formula; space group; system; method; remark; highest-frequency Γ mode without LO–TO splitting [cm-1]
Sn5S3Te2; C2/m; -; SevenNet-l3i5 (machine-learned potential); without LO-TO splitting; 171
YCoAl2; Cmcm; uniaxial strain ε = +1% along [100]; r2SCAN; without LO-TO splitting; 358